Simulation summary

- magnesium indium sulfide (#111): r2SCAN average electron effective mass 0.23 m₀
- RbLiMgS2 (I-4m2): LDA (remark: doubtful) average electron effective mass 0.28 m₀
- RbLiSe (#187): HSE06 average electron effective mass 0.30 m₀
- InGa₂P₂As (#119): PBEsol average electron effective mass 0.06 m₀
- SrCaAuSb (F-43m): r2SCAN average electron effective mass 0.17 m₀
- CsLi2Bi (Pmmn): PBEsol average electron effective mass 0.13 m₀
- CsYCdBr₆ (#149): HSE06 average electron effective mass 0.61 m₀
- BaCa2S3 (Immm): r2SCAN average electron effective mass 0.49 m₀
- Ca₂ZrTiN₄ (#99): r2SCAN+SOC (remark: doubtful) average electron effective mass 0.37 m₀
- AgZnGaS₃ (#8): optB88-vdW average electron effective mass 0.14 m₀
- Cd₃ZnS₃Te (#160): PBEsol average electron effective mass 0.10 m₀
- Y₃AlSb₄ (#160): PBEsol average electron effective mass 0.13 m₀
- SrZrP₂O₈ (#147): PBEsol average electron effective mass 0.76 m₀
- Cs2PdTe2 (Immm): r2SCAN average electron effective mass 0.65 m₀
- Fr₂TlInCl₆ (#225): r2SCAN average electron effective mass 0.40 m₀
- ScTaN₂O (#46): PBEsol average electron effective mass 0.46 m₀
- Cu2Al2TeSeS2 (P1): SOGGA average electron effective mass 0.19 m₀
- K₂CsI₂Br (#71): PBEsol+D3(BJ) average electron effective mass 0.35 m₀
- ordered Cd₀.₅Mg₀.₅O (#194): HSE06 average electron effective mass 0.21 m₀
- YTlGeBr₆ (#149): HSE06 average electron effective mass 1.76 m₀
- SnTaNbO₆ (#8): LDA average electron effective mass 1.02 m₀
- MnPd2O6 (P-31m): r2SCAN+rVV10 average electron effective mass 0.74 m₀
- LiZrRuBi (#216): SCAN+rVV10 average electron effective mass 0.31 m₀
- CaMgBiCl (#166): vdW-DF3-opt1 (remark: doubtful) average electron effective mass 0.34 m₀
- CaInSCl (R3m): rVV10 average electron effective mass 1.07 m₀
- Al4Se3S (Cm): HSE06+D3(BJ) (remark: doubtful) average electron effective mass 0.42 m₀
- KMg₃ZnPAs₂ (#25): r2SCAN (remark: doubtful) average electron effective mass 0.25 m₀
- Mg₂Hg₂SeS₃ (#6): PBEsol+D3(BJ) average electron effective mass 0.12 m₀
- RbAuSe (#63), at the lattice parameters of CsAuSe: PBEsol average electron effective mass 0.45 m₀
- Mg₂CdZnO₄ (#115): PBEsol average electron effective mass 0.24 m₀
- BeCuP (#216): PBEsol average electron effective mass 0.43 m₀
- MgY₂SiO₆ (#148): BEEF-vdW average electron effective mass 1.51 m₀